ωB97M-V/SMD//B3LYP-D4 with no outer waters gives [In(SO₄)₂(H₂O)₄]⁻(aq) (octahedral, singlet, ligand bound by 2 sulfuryl O; ligand, in any protonation state: sulfate) an In charge in Knizia's intrinsic atomic orbital scheme of 1.60 e, an IAO fragment charge averaged over the SO₄ ligands of -1.51 e, a mean q_IAO per H₂O ligand of 0.11 e and an IAO partial charge of the most positively charged hydrogen atom of 0.435 e.
ωB97M-V/SMD//B3LYP-D4 with no outer waters predicts that [InF₂(OH)(H₂O)₃] in aqueous solution (singlet with an octahedral ligand arrangement) has an In charge in Knizia's intrinsic atomic orbital scheme of 1.65 e, an IAO atomic charge averaged over the F ligands of -0.73 e, an intrinsic atomic orbital (IAO) charge of the hydroxo ligand of -0.64 e, a mean q_IAO per H₂O ligand of 0.15 e and an IAO partial charge of the most positively charged hydrogen atom of 0.436 e.
ωB97M-V/SMD//B3LYP-D4 with no outer waters predicts that aqueous [In(HS)(H2O)5]²⁺ (distorted octahedral, singlet; ligand, in any protonation state: sulfide) has an In charge in Knizia's intrinsic atomic orbital scheme of 1.50 e, an IAO charge on the HS ligand of -0.37 e, a mean q_IAO per H₂O ligand of 0.18 e and an IAO partial charge of the most positively charged hydrogen atom of 0.443 e.
ωB97M-V/SMD//B3LYP-D4 with no outer waters gives aqueous [In(C4H5O4)(OH)(H2O)4]⁺ (octahedral, singlet, ligand bound by 1 carboxyl O, protonated at carboxyl O; ligand, in any protonation state: succinate) an In charge in Knizia's intrinsic atomic orbital scheme of 1.64 e, an intrinsic atomic orbital charge on the succinate ligand of -0.72 e, an intrinsic atomic orbital (IAO) charge of the hydroxo ligand of -0.51 e, a mean q_IAO per H₂O ligand of 0.15 e and an IAO partial charge of the most positively charged hydrogen atom of 0.443 e.
ωB97M-V/SMD//B3LYP-D4 with no outer waters gives [In(C₆H₅O₇)(H₂O)₃] in aqueous solution (octahedral, singlet, ligand bound by 1 alcohol O and 2 carboxyl O, protonated at carboxyl O; ligand, in any protonation state: citrate) an In charge in Knizia's intrinsic atomic orbital scheme of 1.63 e, an intrinsic atomic orbital charge on the citrate ligand of -2.18 e, a mean q_IAO per H₂O ligand of 0.18 e and an IAO partial charge of the most positively charged hydrogen atom of 0.445 e.
ωB97M-V/SMD//B3LYP-D4 with no outer waters gives [In(C₅H₇O₂)(H₂O)₄]2+ in water (octahedral, singlet, ligand bound by 2 carbonyl O; ligand, in any protonation state: acetylacetonate) (remark: a structure keeps a stray imaginary mode) an In charge in Knizia's intrinsic atomic orbital scheme of 1.69 e, an intrinsic atomic orbital charge on the acetylacetonate ligand of -0.44 e, a mean q_IAO per H₂O ligand of 0.19 e and an IAO partial charge of the most positively charged hydrogen atom of 0.448 e.
ωB97M-V/SMD//B3LYP-D4 with no outer waters gives the aqueous [InF₆]³⁻ ion (singlet with an octahedral ligand arrangement) an In charge in Knizia's intrinsic atomic orbital scheme of 1.61 e and an IAO atomic charge averaged over the F ligands of -0.77 e.
ωB97M-V/SMD//B3LYP-D4 with no outer waters predicts that aqueous [In(C2H3N3)(H2O)5]³⁺ (octahedral, singlet, ligand bound by 1 ring N, protonated at ring N; ligand, in any protonation state: 1,2,4-triazole) has an In charge in Knizia's intrinsic atomic orbital scheme of 1.71 e, an intrinsic atomic orbital charge on the 1,2,4-triazole ligand of 0.35 e, a mean q_IAO per H₂O ligand of 0.19 e and an IAO partial charge of the most positively charged hydrogen atom of 0.449 e.
ωB97M-V/SMD//B3LYP-D4 with no outer waters predicts that [In(C₂O₄)₂(H₂O)₂]⁻(aq) (distorted octahedral, singlet, ligand bound by 4 carboxyl O; ligand, in any protonation state: oxalate) has an In charge in Knizia's intrinsic atomic orbital scheme of 1.63 e, a mean intrinsic atomic orbital charge per oxalate ligand of -1.49 e, a mean q_IAO per H₂O ligand of 0.17 e and an IAO partial charge of the most positively charged hydrogen atom of 0.442 e.
ωB97M-V/SMD//B3LYP-D4 with no outer waters gives [In(C₂H₃O₂)(H₂O)₅]2+ in water (octahedral, singlet, ligand bound by 1 carboxyl O; ligand, in any protonation state: acetate) an In charge in Knizia's intrinsic atomic orbital scheme of 1.71 e, an intrinsic atomic orbital charge on the acetate ligand of -0.57 e, a mean q_IAO per H₂O ligand of 0.17 e and an IAO partial charge of the most positively charged hydrogen atom of 0.448 e.
ωB97M-V/SMD//B3LYP-D4 with no outer waters gives aqueous-phase [In(C₄H₅NO₄)(H₂O)₃]+ (octahedral, singlet, ligand bound by 1 amine N and 2 carboxyl O; ligand, in any protonation state: L-aspartate) an In charge in Knizia's intrinsic atomic orbital scheme of 1.64 e, an intrinsic atomic orbital charge on the L-aspartate ligand of -1.21 e, a mean q_IAO per H₂O ligand of 0.19 e and an IAO partial charge of the most positively charged hydrogen atom of 0.447 e.
ωB97M-V/SMD//B3LYP-D4 with no outer waters predicts that aqueous-phase [In(C₅H₇NO₄)(H₂O)₃]+ (distorted octahedral, singlet, ligand bound by 1 amine N and 2 carboxyl O; ligand, in any protonation state: L-glutamate) has an In charge in Knizia's intrinsic atomic orbital scheme of 1.62 e, an intrinsic atomic orbital charge on the L-glutamate ligand of -1.18 e, a mean q_IAO per H₂O ligand of 0.19 e and an IAO partial charge of the most positively charged hydrogen atom of 0.445 e.
ωB97M-V/SMD//B3LYP-D4 with no outer waters predicts that aqueous [In(NH3)3(H2O)3]³⁺ (octahedral, singlet) has an In charge in Knizia's intrinsic atomic orbital scheme of 1.68 e, an average net charge per ammonia ligand from IAO population analysis of 0.26 e, a mean q_IAO per H₂O ligand of 0.18 e and an IAO partial charge of the most positively charged hydrogen atom of 0.441 e.
ωB97M-V/SMD//B3LYP-D4 with no outer waters predicts that aqueous [In(NH3)4(H2O)2]³⁺ (octahedral, singlet) has an In charge in Knizia's intrinsic atomic orbital scheme of 1.65 e, an average net charge per ammonia ligand from IAO population analysis of 0.25 e, a mean q_IAO per H₂O ligand of 0.17 e and an IAO partial charge of the most positively charged hydrogen atom of 0.438 e.
ωB97M-V/SMD//B3LYP-D4 with no outer waters gives the triply charged cation [In(C₅H₅N)(H₂O)₅]³⁺ in water (octahedral, singlet, ligand bound by 1 ring N; ligand, in any protonation state: pyridine) an In charge in Knizia's intrinsic atomic orbital scheme of 1.71 e, an intrinsic atomic orbital charge on the pyridine ligand of 0.32 e, a mean q_IAO per H₂O ligand of 0.20 e and an IAO partial charge of the most positively charged hydrogen atom of 0.448 e.
ωB97M-V/SMD//B3LYP-D4 with no outer waters gives [In(OH)(H₂O)₅]2+ in water (singlet with an octahedral ligand arrangement) an In charge in Knizia's intrinsic atomic orbital scheme of 1.70 e, a mean q_IAO per H₂O ligand of 0.18 e, an intrinsic atomic orbital (IAO) charge of the hydroxo ligand of -0.60 e and an IAO partial charge of the most positively charged hydrogen atom of 0.445 e.